Calculated properties

| crystal | space group | functional | remark | enthalpy of mixing ΔH_mix from the C2/m end members Mg2Au3Ag4 and Mg2Au3Hg4 [meV per atom] |
|---|---|---|---|---|
| Mg2Au3AgHg3 | Cm | WC | doubtful: it includes the strain energy of another functional's geometry | -46.53 |